First-principles data

Mo5Ge3 [I4/mcm], (110) surface / DFT-PBEsol / vacuum work function: 4.73 eV
L12 Fe3Ge(2 1 1) / DFT-r2SCAN / vacuum work function: 4.46 eV
In3Se2S2(0001) [R-3m] / r2SCAN+rVV10 / vacuum work function: 5.14 eV
Nd4GeTe3(1 0 0) [I4/mmm] / DFT-r2SCAN / vacuum work function: 3.02 eV
Y5NiS4 [C2/m], (31-2) surface, no spin / DFT-r2SCAN / vacuum work function: 2.75 eV
β-ditantalum nitride(20-21) / DFT-r2SCAN / vacuum work function: 3.64 eV
YRh4Ge2 [Pnma], (102) surface / DFT-r2SCAN / vacuum work function: 3.68 eV
Pm3CO2(1 3 1) [C2/c] / DFT-r2SCAN / vacuum work function: 1.73 eV
Y5Ge6(0 1 0) [Cmmm] / DFT-r2SCAN / vacuum work function: 2.86 eV
MoNiP(20-21) [P-62m], spin-paired calculation / DFT-r2SCAN / vacuum work function: 4.46 eV
ScNi4As2(2 1 1) [P42/mnm], spin-paired calculation / DFT-r2SCAN / vacuum work function: 4.51 eV
Ir3Au2(01-15) [R-3m] / DFT-r2SCAN / vacuum work function: 5.44 eV
TaCo4Ga3(1 0 0) [I4/mmm] / DFT-r2SCAN / vacuum work function: 4.65 eV
Ho2Ni5B4(1 1 0) [C2/m], spin-paired calculation / DFT-r2SCAN / vacuum work function: 4.01 eV
Hf2TaMn3(01-12) [P-3m1] / DFT-r2SCAN / vacuum work function: 4.43 eV
Nb2CuSi2(1 0 0) [P4/mbm] / DFT-r2SCAN / vacuum work function: 4.34 eV
BaRh2(3 3 1) [Fd-3m] / DFT-r2SCAN / vacuum work function: 2.76 eV
LiEr4Ge4(0 2 1) [Pnma] / DFT-r2SCAN / vacuum work function: 3.46 eV
Sr3ZnIn(1 0 -3) [P21/m] / DFT-r2SCAN / vacuum work function: 2.84 eV
V8Sn(2 1 0) [I4/mmm] / r2SCAN+rVV10 / vacuum work function: 4.20 eV
Sc2SnP(21-30) [P63/mmc] / DFT-r2SCAN / vacuum work function: 3.39 eV
In3Te2Se2(4 0 -1) [C2/m] / r2SCAN+rVV10 / vacuum work function: 4.55 eV
Ca2Au3Ga2(0 1 0) [Cmcm] / DFT-PBEsol / vacuum work function: 4.31 eV
HfSb(1 1 0) [P213] / DFT-r2SCAN / vacuum work function: 4.55 eV